aluminum nitride (AlN), Ti replacing Al next to a H interstitial, charge state +1, total spin 1/2, point group approx. Cs by DD-PBE0 on HSE06 geometries (remark: this charge is never the stable one) => net spin magnetization summed over all Al sites 0.04 electrons, net spin magnetization summed over all H sites 0.01 electrons, net spin magnetization summed over all N sites 0.07 electrons, net spin magnetization summed over all Ti sites 0.88 electrons
Ge at an Ni site in a-Ni₅₀Zr₅₀, average over sites by RPBE on r2SCAN geometries (remark: not checked against measurements; a learned potential made the glass; only 2 sites gave a value) => substitution energy relative to bulk Ge and bulk Ni -0.43 eV
tungsten disilicide (WSi₂) (space group I4/mmm), vacancy-mediated migration of Y, substitutional on the W site, paired with V_W by r²SCAN => Bader atomic charge of yttrium in the transition-state configuration 1.28 e, local magnetic moment on Y in the transition state 0 μ_B, relaxation volume at the saddle point 21.2 Å3, d_min(Y-Si) at the TS 2.61 angstrom, d_min(Y-W) at the TS 3.20 angstrom
the aqueous cleavage of the Si-H bond of Si(SiH3)2(OH)-H (a cluster model of silicon) by HF2⁻ with NH4⁺, 3 further explicit waters, etchant at 1 mol/L, its parts already together, associative path by ωB97M-V/SMD//B3LYP-D4 (remark: this method missed its lab check; the change with temperature is unreliable) => largest free energy barrier at 80 °C measured from the reactants or any preceding minimum 83.4 kJ mol⁻¹, log10 of the Eyring rate constant per bond (s⁻¹) at 80 °C and 1 M preassociated etchant 0.5
In/Cl co-substituted anatase TiO₂ with 1 In on the Ti sublattice and 1 Cl on the O sublattice per 16 f.u., lowest-energy configuration found, zero stress, SG Pm, ideal anatase axes a ≤ b, single-domain, 0 K, strain held fixed by r2SCAN+rVV10 with PBEsol's Born charges and ε∞ (remark: this method missed its lab check; the cell is polar, so this may be a frozen ferroelectric's response) => dielectric constant along b between fields of ±1 MV/cm 81.9, change in polarization along b on applying 1 MV/cm 7.16 μC/cm², charged energy density for a b-axis field of 1 MV/cm 3.38 J/cm³
initially bare amorphous HfO2, then modified (added HCl: 2.5 per nm²), recoil ejection of Hf from the surface, kick along the outward normal to the Hf atom, which has 5 Hf-O and 2 Hf-Cl bonds to the surface and lies 1.56 Å below the highest atom, 1.19 nm² cell at 0 K by RPBE on r2SCAN geometries (remark: not checked against measurements; a learned potential made the glass) => energy cost of removing a neutral hafnium atom with all atomic positions fixed 21.19 eV
GaF₃(011̄2) surface at its five-coordinated site, reaction Ga* + F* + iPrOH(g) → Ga(OiPr)* + HF(g) at a top Ga atom (originally bonded to 5 F), A = 2.01 nm² per surface cell by r2SCAN+rVV10 (remark: not checked against measurements) => ΔE_rxn for the ligand-uptake step -0.31 eV
breaking of the Si-B bond in SiH₂(OH)-BH₃⁻ by NH₂O⁻ in aqueous solution, with the anion as a cluster model of boron-doped silicon, 3 extra explicit H2O, [etchant] = 1 M, direct route, no adduct by ωB97M-V/SMD//B3LYP-D4 (remark: this method missed its lab check; continuum solvation is poor at so high a charge) => relative electronic energy of the pre-reactive complex (separated reactants set to zero) -43.7 kJ mol⁻¹, ΔE_TS1 for H transfer vs. separated reactants 69.7 kJ mol⁻¹, bond-intact intermediate electronic energy relative to separated reactants 8.2 kJ mol⁻¹, electronic energy of the second transition state relative to the separated reactants (Si-O forms and Si-B breaks) 13.8 kJ/mol, ΔE_elec of the product complex vs. separated reactants -153.4 kJ mol⁻¹
α-Al₂O₃ (0001) (hydroxylated, bridging OH: 15.3 nm⁻²), surface O atom (bonded to H and 2 Al, and to Ga of the adsorbate; donating 2 H bonds to O; level with the adsorbate-free surface's top heavy atom; one of 3 alike) beside the adsorbed product of the step O-H* + Ga2Cl6 → O-Ga2Cl5* + HCl, 0.73 nm⁻² coverage by r2SCAN ΔSCF on r2SCAN+rVV10 geometries (remark: its lab check passed, but had no case like this; the product may have lower forms) => O 1s core ionization energy (relative to the vacuum level of the surface with no adsorbate, calibrated using one experimental peak) 536.21 eV, O 1s chemical shift referenced to the substrate's own O 1s line 1.97 eV, O 1s initial-state shift vs. the substrate line 1.59 eV, final-state contribution to the O 1s core-level shift relative to the substrate peak 0.38 eV
C interstitial near the SiO₂/4H-SiC(11̄00) interface, depth 2.4 Å in 4H-SiC (interface 1), coordination 1C+2Si for q = +2, 1C+3Si for q = -2 by r²SCAN (remark: one site in one model; the defect moves or rebonds away from this site; its depth differs with its charge; the same calculation in HSE06 missed its lab check) => Hubbard U of the defect level, U_eff, with q = +1 as the middle charge state 0.68 eV, Hubbard U of the defect level, U_eff, with q = 0 as the middle charge state 0.85 eV, Hubbard U of the defect level, U_eff, with q = -1 as the middle charge state 0.48 eV
rutile titanium dioxide, O monovacancy, overall spin moment 0 μB when the defect charge is +2, 1 μB when it is +1 by DD-r2SCAN (remark: depends on the cell's size) => transition level ε(+2/+1) measured from the VBM 3.10 eV, transition level ε(+2/+1) measured down from the CBM 0.37 eV
SiBrCl* scission to SiCl* + Br* on Si-terminated ZrSi₂ (021) (axis convention c < a < b) by harmonic transition-state theory on RPBE//rev-vdW-DF2 => log10 of the forward rate constant in s⁻¹ at 200 °C 8.3, log10 of the forward rate constant in s⁻¹ at 300 °C 9.0, log10 of the forward rate constant in s⁻¹ at 400 °C 9.5, log10(k_rev/s⁻¹) at 300 °C, per site at unit coverages 1.5